purple plague (AuAl2) in Fm-3m by vdW-DF3-opt2 -> ΔH$_{f}$ -0.45 eV/atom [observed: formation enthalpy -30.2 kcal/mol (298 K)]
Ti$_{2}$Pt$_{2}$CuPdAu$_{2}$ in P$\bar{4}$m2, 1 + 1 superlattice by r2SCAN -> volume per atom 15.2 Å³/atom
chromium germanide (Cr$_{3}$Ge) in P6$_{3}$/mmc by PBEsol+DMFT -> largest local d moment surviving at long times in the paramagnet 0.317 μ_B, largest instantaneous d-electron local moment 1.957 μ_B, QP mass enhancement 1.366
Fe$_{3}$CuBi$_{2}$Sb$_{2}$Te$_{4}$ in P1, 2 + 2 superlattice by r2SCAN (remark: not the ground state) -> mean Bi NN distance 2.684 Å
TaNbPd in P4/mbm, 1 + 1 superlattice by PBEsol -> ΔH$_{f}$ -0.10 eV/atom
cesium barium antimonide (CsBaSb) in P4/nmm by PBEsol -> directionally averaged hole effective mass (harmonic mean) 0.835 m_e, VRH shear modulus G 5.14 GPa, E$_{VRH}$ 13.59 GPa, single-crystal elastic constant C11 22.36 GPa, single-crystal elastic constant C12 3.58 GPa, single-crystal elastic constant C13 10.37 GPa
HfGeO4 in I41/amd by MACE-MPA-0 (machine-learned potential) -> incompressibility 199 GPa [observed: HfGeO4 (I41/a): bulk modulus 242 GPa]
chalcopyrite zinc silicon diarsenide by PBEsol (remark: doubtful) -> effective mass of electrons 0.34 m_e
Cr3Si-type Mo$_{3}$Al by PET-MAD-S 1.6 (machine-learned potential) -> volume per atom 15.2 Å³/atom
Co$_{2}$HfSiGe in I4mm, 1 + 1 superlattice by RPA@r2SCAN -> ΔH$_{f}$ -0.48 eV/atom
B4 magnesium selenide by HSE06 -> directionally averaged hole effective mass (harmonic mean) 0.585 m_e
indium(III) phosphide (InP) in P4$_{2}$/mnm by mBJ -> directionally averaged hole effective mass (harmonic mean) 0.345 m_e [observed: InP (F-43m): hole mass 0.64 m_e]
CsKTlGaPb$_{2}$ in Pmm2, 1 + 1 superlattice by LDA -> DOS within ~0.4 eV of E$_{F}$ 0.378 states/eV per atom
Sc$_{2}$TeS in R3m by PBEsol -> DOS within ~0.4 eV of E$_{F}$ 0.342 states/eV per atom
Fe-Co-Al-Ga compound Fe$_{2}$CoAl$_{2}$Ga$_{2}$ in Fmmm, 1 + 1 superlattice by LAK (remark: doubtful: it includes the strain energy of another functional's geometry) -> ΔH$_{f}$ 0.12 eV/atom
Nb2Ru3Ge2 in R3m by vdW-DF2 (remark: doubtful: the gap is so narrow that the bands may be crossed or inverted) -> computed energy band gap 0.10 eV
titanium(IV) sulfide (TiS$_{2}$) in I$\bar{4}$2d by r2SCAN (remark: doubtful) -> directionally averaged hole effective mass (harmonic mean) 2.135 m_e
copper carbide (Cu$_{3}$C) in R$\bar{3}$c by PET-OMat-S (machine-learned potential) -> VRH shear modulus G 21.52 GPa, E$_{VRH}$ 58.86 GPa, single-crystal elastic constant C11 87.11 GPa, single-crystal elastic constant C12 52.75 GPa, single-crystal elastic constant C13 75.53 GPa, single-crystal elastic constant C33 128.7 GPa
calcium tin sulfide (CaSn$_{2}$S$_{3}$) in P$\bar{3}$m1 by PBEsol -> Debye temperature Θ$_{D}$ from the average sound velocity 320.0 K
lanthanum iron palladium antimonide (LaFePdSb$_{2}$) in P4/nmm by LAK (remark: doubtful: it includes the strain energy of another functional's geometry) -> ΔH$_{f}$ -0.38 eV/atom
LaIr$_{2}$AsSi in I4mm by PBEsol -> DOS within ~0.4 eV of E$_{F}$ 0.412 states/eV per atom
calcium copper bismuth antimonide (Ca$_{2}$Cu$_{2}$BiSb) in P$\bar{4}$m2, 1 + 1 superlattice by HSE06 (remark: doubtful: it includes the strain energy of another functional's geometry) -> ΔH$_{f}$ -0.66 eV/atom
Pt3PdCoNiGe6 in Pm by PBEsol -> volume per atom 14.6 Å³/atom
chromium nickel boride (Cr$_{2}$NiB$_{2}$) in Immm by PBEsol -> ΔH$_{f}$ -0.43 eV/atom
magnesium gallium sulfide (Mg$_{2}$Ga$_{2}$S$_{5}$), 2D sheet, two layers, parallel, S over S by rVV10 -> binding energy per unit area between the two layers 0.205 J m⁻²
barium ruthenium niobium oxide (Ba$_{2}$RuNbO$_{6}$) in Fm$\bar{3}$m by SevenNet-l3i5 (machine-learned potential) -> ΔH$_{f}$ -2.34 eV/atom
TiSeHBr in R3m by HSE06+D3 -> a 3.362 Å, unit-cell parameter c 20.47 Å, calculated density 5.163 g/cc, avg. NN distance r$_{NN}$ 2.270 Å, average nearest-neighbor distance around Ti (CN = 3) 1.941 Å
hafnium bismuth telluride (HfBiTe), 2D sheet, two layers, turned 180°, Te over Bi by r2SCAN+D3(BJ) -> work function 4.66 eV
Ca$_{2}$Sn$_{4}$Se$_{3}$S$_{3}$ in P2/c, 2 + 2 superlattice by r2SCAN -> directionally averaged hole effective mass (harmonic mean) 0.190 m_e
Mo-W-V compound MoWV$_{8}$ in P4/n, 2 + 2 superlattice by r2SCAN -> volume per atom 13.8 Å³/atom
Zr-Cu-Rh compound Zr$_{2}$CuRh in Cmmm, 2 + 2 superlattice by LDA -> DOS within ~0.4 eV of E$_{F}$ 0.891 states/eV per atom, max. atomic spin moment m$_{s}$ 0.001 μ_B
Ta-W compound TaW$_{3}$ in Fm$\bar{3}$m by r2SCAN -> ΔH$_{f}$ -0.09 eV/atom